Computed values

[optB88-vdW//r2SCAN+rVV10] pristine Cu(111), reaction Ru(EtCp)2 → C14H17Ru* + H* (by C-H scission; Ru(EtCp)2 = bis(ethylcyclopentadienyl)ruthenium) at a full inhibitor layer of pyrrole (bound by pyrrole → C4H4N* + ½ H2; 4.0 per nm²), less one molecule per cell,, 1.48 nm² supercell (remark: not checked against measurements): ETS relative to the separated reactants = 0.66 eV, activation barrier from the adsorbed state = 1.91 eV, change in transition-state energy due to the inhibitor (inhibited − uninhibited, most favorable site on each) = 0.48 eV, reaction energy from the separated reactants to the adsorbed products = 0.32 eV
[ωB97M-V//r2SCAN+rVV10] amorphous Si3N4 with 4.3 NH2 and 4.3 NH per nm², reaction Mo(MeCp)(CO)2(NO) → Mo(MeCp)(CO)(NO)* + CO (Mo(MeCp)(CO)2(NO) = dicarbonyl(methylcyclopentadienyl)(nitrosyl)molybdenum) at a full inhibitor layer of acetic acid (bound by AcOH + NH2* → C2H3O2* + NH3; 4.3 per nm²), 1.16 nm² cell (remark: not checked against measurements; an unconfirmed saddle; its edge-sharing tetrahedra may be unusually reactive; one patch of a glass that a learned potential made; the slab has a lower form): ETS relative to the separated reactants = 1.47 eV, activation barrier from the adsorbed state = 2.49 eV, change in transition-state energy due to the inhibitor (inhibited − uninhibited, most favorable site on each) = 1.28 eV
[HSE06-D3(BJ)//r2SCAN+rVV10] amorphous SiO2 with 4.1 OH per nm², reaction MoF6 → MoF5* + F* at a full inhibitor layer of bis(dimethylamino)dimethylsilane (bound by SiMe2(NMe2)2 + H* → SiC4H12N* + C2H7N; 2.1 per nm²), 1.45 nm² cell (remark: not checked against measurements; one patch of a glass that a learned potential made; the slab has a lower form): ETS relative to the separated reactants = 1.38 eV
[optB88-vdW//r2SCAN+rVV10] pristine Mo(110), reaction MoO2Cl2 → MoO2Cl* + Cl* at a full inhibitor layer of chlorotrimethylsilane (bound by SiMe3Cl → SiC3H9* + Cl*; 2.0 per nm²), 1.54 nm² supercell (remark: not checked against measurements; an unconfirmed saddle; the inhibitors move aside, over an unknown barrier): ETS relative to the separated reactants = -3.52 eV, activation barrier from the adsorbed state = 0.11 eV
[optB88-vdW//r2SCAN+rVV10] a-HfO2 slab with 6.7 surface OH per nm², reaction O-[C3H9Si]* + MoCl5 → O-MoCl4* + [C3H9Si]Cl at a full inhibitor layer of (dimethylamino)trimethylsilane (bound by SiMe3(NMe2) + H* → SiC3H9* + C2H7N; 2.5 per nm²), less one molecule per cell,, 1.19 nm² supercell (remark: not checked against measurements; one patch of a glass that a learned potential made; other bonds change too): ETS relative to the separated reactants = 0.15 eV, activation barrier from the adsorbed state = 2.24 eV, reaction energy from the separated reactants to the adsorbed products = -2.09 eV, overall energy change of reaction from isolated reactants to isolated products = -1.26 eV
[rev-vdW-DF2//r2SCAN+rVV10] pristine Ru(0001), reaction Hf(NMe2)4 → C8H23HfN4* + H* (by C-H scission; Hf(NMe2)4 = tetrakis(dimethylamido)hafnium) at a full inhibitor layer of thiophene (bound by thiophene → C4H4S*; 2.5 per nm²), less one molecule per cell,, 1.57 nm² supercell (remark: not checked against measurements): ETS relative to the separated reactants = -0.76 eV, activation barrier from the adsorbed state = 0.42 eV, change in transition-state energy due to the inhibitor (inhibited − uninhibited, most favorable site on each) = 2.07 eV, reaction energy from the separated reactants to the adsorbed products = -1.57 eV
[ωB97M-V//r2SCAN+rVV10] a-Ta2O5 slab with 4.7 surface OH per nm², reaction [C6H5N]H* + Hf(NMe2)4 → [C6H5N]Hf(NMe2)3* + HNMe2 (Hf(NMe2)4 = tetrakis(dimethylamido)hafnium) at a full inhibitor layer of aniline (bound by aniline + OH* → C6H6N* + H2O; 3.9 per nm²), 1.27 nm² supercell (remark: not checked against measurements; from a constrained structure, not a true saddle; one patch of a glass that a learned potential made; the slab has a lower form): ETS relative to the separated reactants = 0.21 eV, activation barrier from the adsorbed state = 1.08 eV
[HSE06-D3(BJ)//r2SCAN+rVV10] a-Al2O3 slab with 7.2 surface OH per nm², reaction [C6H5S]* + MoO2Cl2 → Cl* + [C6H5S]MoO2Cl at a full inhibitor layer of benzenethiol (bound by PhSH + OH* → C6H5S* + H2O; 2.7 per nm²), less one molecule per cell,, 1.11 nm² supercell (remark: not checked against measurements; from a constrained structure, not a true saddle; one patch of a glass that a learned potential made; the slab has a lower form; the true top may be higher): ETS relative to the separated reactants = -0.68 eV, activation barrier from the adsorbed state = 0.75 eV
[optB88-vdW//r2SCAN+rVV10] pristine W(110), reaction [C4H10O3P]* + MoOCl4 → Cl* + [C4H10O3P]MoOCl3* at a full inhibitor layer of butylphosphonic acid (bound by BuPO3H2 → PC4H10O3* + ½ H2; 5.4 per nm²), less one molecule per cell,, 1.48 nm² supercell (remark: not checked against measurements; from a constrained structure, not a true saddle; the reference layer relaxed to a lower form): ETS relative to the separated reactants = -1.45 eV
[rev-vdW-DF2//r2SCAN+rVV10] bare TiN(100), reaction Hf(NMe2)4 → C8H23HfN4* + H* (by C-H scission, on the surface's metal atoms; Hf(NMe2)4 = tetrakis(dimethylamido)hafnium) at a full inhibitor layer of acetic acid (bound by AcOH → C2H3O2* + ½ H2; 5.6 per nm²), 1.78 nm² cell (remark: not checked against measurements; from a constrained structure, not a true saddle): ETS relative to the separated reactants = 2.80 eV, change in transition-state energy due to the inhibitor (inhibited − uninhibited, most favorable site on each) = 4.31 eV
[r2SCAN on r2SCAN+rVV10 geometries] a-SiCN:H (39 at.% H, Si36N22C28H54), reaction Si-C + H2S → Si-SH + H-C of one molecule with one Si-C bond, minimum over the sampled bonds of this type (remark: barely checked against measurements; the glass is a bond-switching model; probably about 0.2 eV too low, to judge by coupled cluster on molecules; a higher saddle may lie on the way): ΔE‡ (relative to the separated gas molecule and glass) = 0.94 eV